DFT results

α-cristobalite SiO2(101) surface with 4.9 single silanol groups/nm², reaction O-Si(OEt)3* + H → O-Si(OEt)2(OCHMe)* + H2 (hydrogen abstraction by a radical; following O-H* + Si(OEt)4 → O-Si(OEt)3* + EtOH; the grafted Si is bonded to one O of the surface), lateral cell size 1.63 nm² / r2SCAN+rVV10 / ΔZPE (adsorbed reactants → transition state) -0.08 eV / ΔZPE (separated reactants → transition state) -0.08 eV / change in zero-point energy from isolated reactants to isolated products -0.13 eV
dimerized Si(100)-(2×1) with one terminal Si-H bond per dimer atom, etch step (*O)2(*SiH)SiH + HCl(g) → (*O)(*SiH)SiHCl + *OH (HCl breaking the Si-O back bond; O inserted in two of its back bonds), 1.18 nm² slab model / r2SCAN+rVV10 / ZPE correction to E_a (adsorbed state → TS) 0.01 eV / ΔZPE (separated reactants → TS) 0.06 eV / zero-point energy term in the adsorption energy of the pre-reaction complex 0.05 eV / ZPE(product) − ZPE(separated reactants) 0.12 eV
Si0.5Ge0.5(100) with coadsorbed OH (on every dimer Si) and H (on every dimer Ge) in an alternating-side pattern along the row, etch step (*Ge)2(*GeH)Si(OH) + HBr(g) → (*Ge)2(*GeH)SiBr + H2O(g) (HBr replacing OH), fourfold-coordinated Si, initially 1.66 Å from O and 2.39/2.39/2.46 Å from its Ge neighbors, 1.66 Å bond dissociates, 1.22 nm² simulation cell / r2SCAN+rVV10 (remark: one random arrangement of the alloy) / ZPE correction to E_a (adsorbed state → TS) 0.09 eV / ΔZPE (separated reactants → TS) 0.15 eV / zero-point energy term in the adsorption energy of the pre-reaction complex 0.05 eV / zero-point contribution to ΔE_rxn from separated reactants to separated products 0.07 eV